an adatom of Hf on free-standing monolayer 2H-MoS2 was studied in HSE (remark: the same atoms are lower as another defect; not checked against measurements), where its binding energy of the free neutral atom to the sheet (positive if bound) equals 2.38 eV.

Within r²SCAN+rVV10, free-standing 2H-MoTe2 monolayer with an O interstitial inside the layer (remark: not checked against measurements) is found to have a binding energy of the free neutral atom to the sheet (positive if bound) of 3.52 eV.

Within rev-vdW-DF2, interstitial Ni inside the layer in free-standing monolayer 2H-MoSe2 (remark: the same atoms are lower as another defect; not checked against measurements) is found to have a binding energy of the free neutral atom to the sheet (positive if bound) of 2.62 eV.

a single Cl atom adsorbed on a suspended 2H-WS2 monolayer was studied in r²SCAN+rVV10 (remark: not checked against measurements), where its binding energy of the free neutral atom to the sheet (positive if bound) equals 0.82 eV.

an extra Ni atom at an interstitial site inside free-standing monolayer InSe was studied in HSE (remark: not checked against measurements), where its binding energy of the free neutral atom to the sheet (positive if bound) equals 2.44 eV.